Computed values

Compound & System & Method & Remark & Result \\
\hline
Si dangling bond (backed by two N and one O) with added Cl near the interface of SiO2 on Si3N4 & 0.7 Å deep in a-Si$_{3}$N$_{4}$, measured from interface 2 & HISS & one site in one model; the site was built around H, so may be tight; a lower structure may be missing; not checked against measurements & binding energy (positive if bound) relative to a free Cl atom (charge 0 before and after) 4.13 eV; binding energy (positive if bound) relative to a free Cl atom (Fermi level at mid-gap of amorphous Si3N4) 4.13 eV; binding energy (positive if bound) relative to a free Cl atom (Fermi level at the CBM of amorphous Si3N4) 1.88 eV \\
near-interface O vacancy with Cl incorporated in an amorphous Al$_{2}$O$_{3}$/bixbyite In$_{2}$O$_{3}$(001) stack & 1.2 Å deep in a-Al$_{2}$O$_{3}$, measured from interface 1 & r2SCAN meta-GGA & one site in one model; a lower structure may be missing; not checked against measurements & binding energy (positive if bound) relative to a free Cl atom (Fermi level at the VBM of bixbyite In2O3) 1.69 eV; binding energy (positive if bound) relative to a free Cl atom (Fermi level at mid-gap of bixbyite In2O3) 2.53 eV; binding energy (positive if bound) relative to a free Cl atom (Fermi level at the CBM of bixbyite In2O3) 3.36 eV \\
a Si dangling bond (backed by two O and one Ge) with added Cl near the interface of SiO2 on Ge(001) & 1.1 Å into the amorphous SiO2 from interface 2 & r2SCAN meta-GGA & one site in one model; a nearby site is lower; a lower state of another sort isn't counted; the site was built around H, so may be tight; a lower structure may be missing; not checked against measurements & binding energy (positive if bound) relative to a free Cl atom (charge 0 before and after) 4.44 eV \\
oxygen-vacancy–chlorine complex near the interface of an amorphous HfO$_{2}$ film on amorphous In$_{3}$GaZn$_{2}$O$_{8}$ & 0.5 Å deep in a-In$_{3}$GaZn$_{2}$O$_{8}$, measured from interface 1 & r2SCAN meta-GGA & one site in one model; a lower structure may be missing; not checked against measurements & binding energy (positive if bound) relative to a free Cl atom (Fermi level at the VBM of amorphous In3GaZn2O8) 2.48 eV; binding energy (positive if bound) relative to a free Cl atom (Fermi level at mid-gap of amorphous In3GaZn2O8) 3.07 eV \\
an As dangling bond (backed by one Al, one Ga and one In) with added Cl near the interface of Al2O3 on As-terminated In0.5Ga0.5As(001) & 0.8 Å into the In0.5Ga0.5As from interface 2, the lower As-terminated (001) face of In0.5Ga0.5As against Al2O3 & r2SCAN meta-GGA & one site in one model; the carrier is trapped on other atoms nearby; the site was built around H, so may be tight; a lower structure may be missing; a nearby site is lower; a lower state of another sort isn't counted; not checked against measurements & binding energy (positive if bound) relative to a free Cl atom (charge 0 before and after) 2.43 eV \\
O vacancy with added Cl near the amorphous SiO$_{2}$/amorphous InGaZnO$_{4}$ interface (model 2) & 1.7 Å deep in a-SiO$_{2}$, measured from interface 1 & r2SCAN meta-GGA & one site in one model; a nearby site is lower; a lower state of another sort isn't counted; includes a wider rearrangement of the stack; not checked against measurements & binding energy (positive if bound) relative to a free Cl atom (charge +1 before and after) 4.77 eV \\
oxygen-vacancy–chlorine complex near the interface of an amorphous HfO$_{2}$ film on amorphous In$_{2}$O$_{3}$ & 2.0 Å deep in a-HfO$_{2}$, measured from interface 1 & r2SCAN meta-GGA & one site in one model; a lower structure may be missing; includes a wider rearrangement of the stack; not checked against measurements & binding energy (positive if bound) relative to a free Cl atom (Fermi level at the VBM of amorphous In2O3) 1.83 eV; binding energy (positive if bound) relative to a free Cl atom (Fermi level at mid-gap of amorphous In2O3) 1.27 eV \\
oxygen-vacancy–chlorine complex near the interface of an amorphous Al$_{2}$O$_{3}$ film on amorphous InGaZnO$_{4}$ & 1.5 Å deep in a-InGaZnO$_{4}$, measured from interface 1 & r2SCAN meta-GGA & one site in one model; the carrier is trapped on other atoms nearby; not checked against measurements & binding energy (positive if bound) relative to a free Cl atom (charge +1 before and after) 3.77 eV \\
Ge dangling-bond site (backing atoms Ge, Ge, O) with incorporated chlorine in the vicinity of the interface of Al$_{2}$O$_{3}$ with (001)-oriented Ge & d = 0.8 Å into Ge, interface 1: upper Ge(001)/Al$_{2}$O$_{3}$ & HSE06 hybrid DFT & one site in one model; the site was built around H, so may be tight; a lower structure may be missing; not checked against measurements & binding energy (positive if bound) relative to a free Cl atom (charge 0 before and after) 3.21 eV; binding energy (positive if bound) relative to a free Cl atom (Fermi level at the VBM of Ge) 3.21 eV; binding energy (positive if bound) relative to a free Cl atom (Fermi level at mid-gap of Ge) 2.97 eV; binding energy (positive if bound) relative to a free Cl atom (Fermi level at the CBM of Ge) 2.64 eV \\